{"formula": "monoclinic Al₂GaInN₄", "sg": "Cm", "xc": "DFT (r2SCAN)", "shear modulus (Hill average) [GPa]": 98.90, "Young's modulus (Hill average) [GPa]": 251.8, "Poisson's ratio (Hill average)": 0.273, "Vickers hardness (empirical estimate) [GPa]": 14.93, "longitudinal speed of sound in a polycrystal [km/s]": 7.856}
{"formula": "hexagonal Nb₃Ta₂CN₄", "sg": "P6̄m2", "xc": "PET-OMat-S (machine-learned potential)", "shear modulus (Hill average) [GPa]": 201.1, "Young's modulus (Hill average) [GPa]": 497.1, "elastic constant C11 [GPa]": 564.2, "elastic constant C12 [GPa]": 172.2, "elastic constant C13 [GPa]": 157.1, "elastic constant C33 [GPa]": 734.4}
{"formula": "rhombohedral GaAl₃S₃Se₃", "sg": "R3", "xc": "SevenNet-l3i5 (machine-learned potential)", "shear modulus (Hill average) [GPa]": 31.47, "Young's modulus (Hill average) [GPa]": 84.00, "elastic constant C11 [GPa]": 134.2, "elastic constant C12 [GPa]": 68.60, "elastic constant C13 [GPa]": 52.74, "elastic constant C33 [GPa]": 146.2}
{"formula": "tetragonal AuHfTi", "sg": "P4/nmm", "xc": "SevenNet-0 (machine-learned potential)", "remark": "doubtful: it relaxed to a cell whose proportions differ from the given one's by over 8%", "shear modulus (Hill average) [GPa]": 7.75, "Young's modulus (Hill average) [GPa]": 22.80, "elastic constant C11 [GPa]": 129.9, "elastic constant C12 [GPa]": 129.4, "elastic constant C13 [GPa]": 123.5, "elastic constant C33 [GPa]": 155.8}
{"formula": "HfZrZnIn", "sg": "P4mm", "xc": "PET-OMAD-S (machine-learned potential)", "shear modulus (Hill average) [GPa]": 46.86, "Young's modulus (Hill average) [GPa]": 122.0, "elastic constant C11 [GPa]": 145.9, "elastic constant C12 [GPa]": 75.31, "elastic constant C13 [GPa]": 84.98, "elastic constant C33 [GPa]": 142.0}
{"formula": "trigonal VWNb₂C₄", "sg": "P3m1", "xc": "PET-OMat-S (machine-learned potential)", "shear modulus (Hill average) [GPa]": 138.9, "Young's modulus (Hill average) [GPa]": 360.9, "elastic constant C11 [GPa]": 499.9, "elastic constant C12 [GPa]": 186.3, "elastic constant C13 [GPa]": 161.1, "elastic constant C33 [GPa]": 689.1}
{"formula": "orthorhombic Be₄SO₃", "sg": "Amm2", "xc": "MACE-MPA-0 (machine-learned potential)", "shear modulus (Hill average) [GPa]": 89.29, "Young's modulus (Hill average) [GPa]": 223.9, "highest zone-centre vibration of the computed cell [cm⁻¹]": 809.8, "energy of mixing from BeO and BeS in the P42/mnm structure [meV/atom]": 226.9, "Poisson's ratio (Hill average)": 0.254, "longitudinal speed of sound in a polycrystal [km/s]": 9.985}
{"formula": "tetragonal In₄GeSb₂Se", "sg": "I4̄2m", "xc": "DFT (PBEsol)", "shear modulus (Hill average) [GPa]": 19.86, "Young's modulus (Hill average) [GPa]": 51.77, "elastic constant C11 [GPa]": 60.84, "elastic constant C12 [GPa]": 35.90, "elastic constant C13 [GPa]": 34.97, "elastic constant C33 [GPa]": 62.13}